Computed values

gaseous Ni(C2H4), name: (ethylene)nickel | ωB97M-V//ωB97X-D3(BJ) (remark: more diffuse functions might bind the anion more) | Ni 4s share of the extra electron's orbital in the relaxed anion 48 % | Ni 3d share of the extra electron's orbital in the relaxed anion 6 % | C 2p share of the extra electron's orbital in the relaxed anion 4 % | share of the extra electron's orbital in the relaxed anion that lies outside the free atoms' occupied shells 39 % | root-mean-square radius of the extra electron's orbital in the relaxed anion 2.9 Å
gaseous Ni(dmamp), name: (1-dimethylamino-2-methyl-2-propoxo)nickel | ωB97M-V//ωB97X-D3(BJ) (remark: a ground state's spin is unsure) | Ni 4s share of the extra electron's orbital in the relaxed anion 55 % | share of the extra electron's orbital in the relaxed anion that lies outside the free atoms' occupied shells 33 % | root-mean-square radius of the extra electron's orbital in the relaxed anion 2.6 Å